Calculated properties

- interface between a-Al₀.₅Dy₀.₅O₁.₂₉N₀.₁₄ and GaN: r2SCAN with hybrid band edges (remark: a learned potential made the glass; this method failed a lab check: barrier for electrons; 4f levels left out) conduction band offset (Al₀.₅Dy₀.₅O₁.₂₉N₀.₁₄ relative to GaN) 1.85 eV
- Ir/Ga₂AsSb(001) contact: r2SCAN with HSE06 band edges (remark: this method failed a lab check: a barrier's change between two contacts on one III–V crystal; this method failed a lab check: a barrier's change between two nitrides or other such compounds on Si or Ge) Schottky barrier Φ_n -0.214 eV, Schottky barrier Φ_p 0.626 eV
- Cu₃Al(001) (Pmmn) on a ZnSiAs₂(110) (I-42d) substrate: r2SCAN+rVV10 with HSE06 band edges (remark: this method failed a lab check: a barrier's change between two metals on one substrate) Schottky barrier Φ_n 0.967 eV, Schottky barrier Φ_p 0.727 eV
- ThSe(100) (Fm-3m) on an InGaO₃(11-20) (P6₃/mmc) substrate: r2SCAN+rVV10 with HSE06 band edges (remark: this method failed a lab check: a barrier's change between two metals on one substrate) Schottky barrier Φ_n -0.299 eV, Schottky barrier Φ_p 3.60 eV
- Pm-3m ScAl3(111) on Fm-3m BaTe(100): r2SCAN+rVV10 with HSE06 band edges (remark: this method failed a lab check: a barrier's change between two metals on one substrate) Schottky barrier Φ_n 0.555 eV, Schottky barrier Φ_p 1.49 eV
- Ba₃SnO(110) (Pm-3m) on a Li₃Sb(110) (Fm-3m) substrate: r2SCAN+rVV10 with HSE06 band edges (remark: this method failed a lab check: a barrier's change between two metals on one substrate) Schottky barrier Φ_n 0.0439 eV, Schottky barrier Φ_p 0.985 eV
- Ag(111) (Fm-3m) on a CaF₂(111) (Fm-3m) substrate: r2SCAN+rVV10 with HSE06 band edges (remark: this method failed a lab check: a barrier's change between two metals on one substrate) Schottky barrier Φ_n 3.64 eV, Schottky barrier Φ_p 5.85 eV
- Cu(100) (Fm-3m) on a FeSi₂(010) (Cmce) substrate: r2SCAN+rVV10 with HSE06 band edges (remark: this method failed a lab check: a barrier's change between two metals on one substrate) Schottky barrier Φ_n 1.13 eV, Schottky barrier Φ_p 0.493 eV
- Mg(0001) (P6₃/mmc) on a CaSnO₃(100) (Pnma) substrate: r2SCAN+rVV10 with HSE06 band edges (remark: this method failed a lab check: a barrier's change between two metals on one substrate) Schottky barrier Φ_n -0.177 eV, Schottky barrier Φ_p 4.39 eV
- Fddd TiSi2(001) on Fm-3m Li3Sb(111): r2SCAN+rVV10 with HSE06 band edges (remark: this method failed a lab check: a barrier's change between two metals on one substrate) Schottky barrier Φ_n 0.331 eV, Schottky barrier Φ_p 0.697 eV
- P42/mnm IrO2(110) on P63/mmc GaSe(0001): r2SCAN+rVV10 with HSE06 band edges (remark: this method failed a lab check: a barrier's change between two metals on one substrate) Schottky barrier Φ_n 1.91 eV, Schottky barrier Φ_p -0.113 eV
- Cu₂GeTe₃(101) (Imm2) on an InSe(0001) (P-6m2) substrate: r2SCAN+rVV10 with HSE06 band edges (remark: this method failed a lab check: a barrier's change between two metals on one substrate) Schottky barrier Φ_n -0.299 eV, Schottky barrier Φ_p 1.40 eV
- Zr₃O(0001) (R-3c) on a Mg₂PN₃(100) (Cmc2₁) substrate: r2SCAN+rVV10 with HSE06 band edges (remark: this method failed a lab check: a barrier's change between two metals on one substrate) Schottky barrier Φ_n 2.44 eV, Schottky barrier Φ_p 2.71 eV
- P-3m1 Sc2C(01-11) on R-3m CuInO2(01-12): r2SCAN+rVV10 with HSE06 band edges (remark: this method failed a lab check: a barrier's change between two metals on one substrate) Schottky barrier Φ_n -0.0692 eV, Schottky barrier Φ_p 1.76 eV
- PtSi on AlGaAs2(110): r2SCAN with HSE06 band edges (remark: this method failed a lab check: a barrier's change between two contacts on one III–V crystal; this method failed a lab check: a barrier's change between two nitrides or other such compounds on Si or Ge) Schottky barrier Φ_n 0.981 eV, Schottky barrier Φ_p 0.758 eV
- Fm-3m ErSb(100) on Fd-3m Ge(100): r2SCAN+rVV10 with HSE06 band edges (remark: this method failed a lab check: a barrier's change between two metals on one substrate; 4f levels left out) Schottky barrier Φ_n 0.796 eV, Schottky barrier Φ_p -0.125 eV
- TaC(100) (Fm-3m) on a LaScO₃(100) (Pnma) substrate: r2SCAN+rVV10 with HSE06 band edges (remark: this method failed a lab check: a barrier's change between two metals on one substrate) Schottky barrier Φ_n 1.74 eV, Schottky barrier Φ_p 4.10 eV
- P63/mmc Mg(0001) on I-42d ZnGeP2(100), fit 3: r2SCAN+rVV10 with HSE06 band edges (remark: this method failed a lab check: a barrier's change between two metals on one substrate) Schottky barrier Φ_n 1.03 eV, Schottky barrier Φ_p 0.835 eV
- WC(10-10) (P-6m2) on a CuGaO₂(01-12) (R-3m) substrate: r2SCAN+rVV10 with HSE06 band edges (remark: this method failed a lab check: a barrier's change between two metals on one substrate) Schottky barrier Φ_n 1.22 eV, Schottky barrier Φ_p 1.22 eV
- Yb(110) (Fm-3m) on a HgCdTe₂(112) (P-4m2) [zincblende (110)] substrate, coincidence cell 2: r2SCAN+rVV10 with HSE06 band edges (remark: this method failed a lab check: a barrier's change between two metals on one substrate) Schottky barrier Φ_n -0.626 eV, Schottky barrier Φ_p 1.06 eV
- Pnma NiSi(111) on F-43m GaSb(100): r2SCAN+rVV10 with HSE06 band edges (remark: this method failed a lab check: a barrier's change between two metals on one substrate) Schottky barrier Φ_n 0.523 eV, Schottky barrier Φ_p 0.0911 eV
- P63/mmc Os(0001) on Pm-3m CsHgF3(100): r2SCAN+rVV10 with HSE06 band edges (remark: this method failed a lab check: a barrier's change between two metals on one substrate) Schottky barrier Φ_n -0.0609 eV, Schottky barrier Φ_p 2.39 eV
- Cu(111) (Fm-3m) on a NaO(10-10) (P-62m) substrate, coincidence cell 2: r2SCAN+rVV10 with HSE06 band edges (remark: this method failed a lab check: a barrier's change between two metals on one substrate) Schottky barrier Φ_n 1.55 eV, Schottky barrier Φ_p 2.42 eV
- Fm-3m Pt(110) on P213 ZrOS(110): r2SCAN+rVV10 with HSE06 band edges (remark: this method failed a lab check: a barrier's change between two metals on one substrate) Schottky barrier Φ_n 1.58 eV, Schottky barrier Φ_p 1.90 eV
- interface between Ir(111) and wolframite-type InTaO₄(010): r2SCAN+rVV10 with HSE06 band edges Schottky barrier Φ_n 1.99 eV
- Pbcn FeAl3Si2(001) on R-3m RbDyO2(0001): r2SCAN+rVV10 with HSE06 band edges (remark: this method failed a lab check: a barrier's change between two metals on one substrate; 4f levels left out) Schottky barrier Φ_n 4.32 eV, Schottky barrier Φ_p 0.715 eV
- TiN(100) (Fm-3m) on a Ca₄As₂O(001) (I4/mmm) substrate: r2SCAN+rVV10 with HSE06 band edges (remark: this method failed a lab check: a barrier's change between two metals on one substrate) Schottky barrier Φ_n 0.560 eV, Schottky barrier Φ_p 1.30 eV
- Cu₃Au(110) (Pm-3m) on a GaN(110) (F-43m) substrate: r2SCAN+rVV10 with HSE06 band edges (remark: this method failed a lab check: a barrier's change between two metals on one substrate) Schottky barrier Φ_n 1.08 eV, Schottky barrier Φ_p 1.92 eV
- Cmmm Nb5B6(010) on P21/c La2SiO5(010), fit 2: r2SCAN+rVV10 with HSE06 band edges (remark: this method failed a lab check: a barrier's change between two metals on one substrate) Schottky barrier Φ_n 1.28 eV, Schottky barrier Φ_p 4.96 eV
- Fe(110) (Im-3m) on a Ga₂AsP(100) (P-4m2) [zincblende (110)] substrate: r2SCAN+rVV10 with HSE06 band edges (remark: this method failed a lab check: a barrier's change between two metals on one substrate) Schottky barrier Φ_n 0.827 eV, Schottky barrier Φ_p 0.932 eV
- ZrS₂ monolayer/Sn(101): r2SCAN+rVV10 with HSE06 band edges (remark: this method failed a lab check: a barrier's change between two contacts, against spectra) Schottky barrier Φ_n 0.320 eV, Schottky barrier Φ_p 1.67 eV
- Lu(0001) (P6₃/mmc) on a KNdTe₂(0001) (R-3m) substrate: r2SCAN+rVV10 with HSE06 band edges (remark: this method failed a lab check: a barrier's change between two metals on one substrate; 4f levels left out) Schottky barrier Φ_n 0.158 eV, Schottky barrier Φ_p 1.43 eV